Computed values

| Compound | System | Theory | Remark | Result |
|---|---|---|---|---|
| Al(N(CH₃)₂)2(N,N'-dimethylacetamidinate) adsorbed on RuAl(110) with mixed Al–Ru termination | Me-amd: N,N'-dimethylacetamidinate | optB88-vdW//rev-vdW-DF2 | the same calculation in rev-vdW-DF2 missed its lab check on binding energies | harmonic ΔG_ads at 200 °C, 10 Pa -0.81 eV; harmonic ΔG_ads at 300 °C, 10 Pa -0.42 eV; harmonic ΔG_ads at 400 °C, 10 Pa -0.03 eV |
| ZrBr₃ on Al-terminated ZrAl₃(110) with the ZrAl₃-type (D0₂₃) structure | - | r2SCAN+rVV10//rev-vdW-DF2 | the same calculation in rev-vdW-DF2 missed its lab check on binding energies | harmonic ΔG_ads at 200 °C, 10 Pa -1.64 eV; harmonic ΔG_ads at 300 °C, 10 Pa -1.36 eV; harmonic ΔG_ads at 400 °C, 10 Pa -1.09 eV |
| RuH₂(PF₃)₄ on the Ru/Si-terminated CsCl-type RuSi(110) surface | - | r2SCAN+rVV10//rev-vdW-DF2 | the same calculation in rev-vdW-DF2 missed its lab check on binding energies | harmonic ΔG_ads at 200 °C, 10 Pa 0.29 eV |
| SiH3OCH3 adsorbed on Si-terminated ZrSi2(021) (axes c < a < b) | - | rev-vdW-DF2 | this method missed its lab check on binding energies | harmonic ΔG_ads at 200 °C, 10 Pa 0.49 eV; harmonic ΔG_ads at 300 °C, 10 Pa 0.78 eV; harmonic ΔG_ads at 400 °C, 10 Pa 1.07 eV |
| CH3CH2CHCH2 adsorbed on Rh(100) | - | rev-vdW-DF2 | this method missed its lab check on binding energies | harmonic ΔG_ads at 200 °C, 10 Pa -0.28 eV; harmonic ΔG_ads at 300 °C, 10 Pa -0.01 eV; harmonic ΔG_ads at 400 °C, 10 Pa 0.25 eV |
| CH3N(CH3)CHCH2 adsorbed on Al-terminated Ni2Al3(10-11) | - | r2SCAN+rVV10//rev-vdW-DF2 | the same calculation in rev-vdW-DF2 missed its lab check on binding energies | harmonic ΔG_ads at 200 °C, 10 Pa -0.92 eV; harmonic ΔG_ads at 300 °C, 10 Pa -0.61 eV; harmonic ΔG_ads at 400 °C, 10 Pa -0.31 eV |
| Ru(CH2CHCHCH2)(PhEt) adsorbed on Ru(0001) | PhEt: ethylbenzene | optB88-vdW//rev-vdW-DF2 | the same calculation in rev-vdW-DF2 missed its lab check on binding energies; a bond is so stretched that an adsorbate may be little more than its pieces | harmonic ΔG_ads at 200 °C, 10 Pa -2.13 eV; harmonic ΔG_ads at 300 °C, 10 Pa -1.85 eV; harmonic ΔG_ads at 400 °C, 10 Pa -1.57 eV |
| adsorbed cyclo-CH(SiI₃)CHCHCHCH on the Si-terminated (210) surface of HfSi (indexed with b < c < a) | - | r2SCAN+rVV10//rev-vdW-DF2 | the same calculation in rev-vdW-DF2 missed its lab check on binding energies | harmonic ΔG_ads at 200 °C, 10 Pa -1.14 eV; harmonic ΔG_ads at 300 °C, 10 Pa -0.83 eV; harmonic ΔG_ads at 400 °C, 10 Pa -0.53 eV |